CsKNpF6 [P-31c] / r²SCAN+U / average partial charge on cesium by Bader partitioning 0.95 e / average partial charge on potassium by Bader partitioning 0.91 e / average partial charge on neptunium by Bader partitioning 2.77 e / average partial charge on fluorine by Bader partitioning -0.77 e
VFeCoSn [F-43m] / DFT (r2SCAN) / average partial charge on vanadium by Bader partitioning 0.96 e / average partial charge on iron by Bader partitioning -0.39 e / average partial charge on cobalt by Bader partitioning -0.52 e / average partial charge on tin by Bader partitioning -0.04 e
orthorhombic La3Ir5Al6 [Pmmn] / DFT (r2SCAN) / average partial charge on lanthanum by Bader partitioning 1.47 e / average partial charge on iridium by Bader partitioning -2.94 e / average partial charge on aluminum by Bader partitioning 1.71 e
tetragonal Y4SnBi2 [I-42d] / r²SCAN+rVV10 / average partial charge on yttrium by Bader partitioning 1.48 e / average partial charge on tin by Bader partitioning -2.18 e / average partial charge on bismuth by Bader partitioning -1.87 e
Ca2AuAs [Fm-3m] / DFT (r2SCAN) / average partial charge on calcium by Bader partitioning 1.41 e / average partial charge on gold by Bader partitioning -1.20 e / average partial charge on arsenic by Bader partitioning -1.63 e
monoclinic Mg5NpN5 [C2/m] / DFT (r2SCAN) / average partial charge on magnesium by Bader partitioning 1.68 e / average partial charge on neptunium by Bader partitioning 2.29 e / average partial charge on nitrogen by Bader partitioning -2.04 e
monoclinic SrAg2In2 [C2/m] / DFT (r2SCAN) / average partial charge on strontium by Bader partitioning 1.43 e / average partial charge on silver by Bader partitioning -0.60 e / average partial charge on indium by Bader partitioning -0.12 e
orthorhombic VRuRh4 [Cmmm] / DFT (r2SCAN) / average partial charge on vanadium by Bader partitioning 1.28 e / average partial charge on ruthenium by Bader partitioning -0.13 e / average partial charge on rhodium by Bader partitioning -0.29 e
rhombohedral Cs2Re2S5 [R-3c] / r²SCAN+rVV10 / average partial charge on cesium by Bader partitioning 0.81 e / average partial charge on rhenium by Bader partitioning 0.98 e / average partial charge on sulfur by Bader partitioning -0.72 e
Cs3Np3SnS8 [R-3m] / r²SCAN+rVV10 / average partial charge on cesium by Bader partitioning 0.81 e / average partial charge on neptunium by Bader partitioning 1.94 e / average partial charge on tin by Bader partitioning 1.37 e / average partial charge on sulfur by Bader partitioning -1.20 e
triclinic cobalt(II) hexafluoroarsenate [P-1] / r²SCAN+U+rVV10 / average partial charge on cobalt by Bader partitioning 1.62 e / average partial charge on arsenic by Bader partitioning 3.26 e / average partial charge on fluorine by Bader partitioning -0.68 e
orthorhombic AgBi2InSe5 [Cmc21] / r²SCAN+rVV10 / average partial charge on silver by Bader partitioning 0.31 e / average partial charge on bismuth by Bader partitioning 1.10 e / average partial charge on indium by Bader partitioning 1.21 e / average partial charge on selenium by Bader partitioning -0.75 e
monophosphate tungsten bronze W7O17(PO4)2 / r²SCAN+U / average partial charge on tungsten by Bader partitioning 3.22 e / average partial charge on phosphorus by Bader partitioning 3.93 e / average partial charge on oxygen by Bader partitioning -1.22 e
tetragonal Sc5GaAl2 [I4/mcm] / DFT (r2SCAN) / average partial charge on scandium by Bader partitioning 1.27 e / average partial charge on gallium by Bader partitioning -2.29 e / average partial charge on aluminum by Bader partitioning -1.92 e
orthorhombic YZrCo6B4 [Pmmm] / DFT (r2SCAN) / average partial charge on yttrium by Bader partitioning 1.62 e / average partial charge on zirconium by Bader partitioning 1.65 e / average partial charge on cobalt by Bader partitioning -0.22 e / average partial charge on boron by Bader partitioning -0.48 e
tetragonal RbSrH2F [P4/mmm] / DFT (r2SCAN) / average partial charge on rubidium by Bader partitioning 0.85 e / average partial charge on strontium by Bader partitioning 1.57 e / average partial charge on hydrogen by Bader partitioning -0.77 e / average partial charge on fluorine by Bader partitioning -0.88 e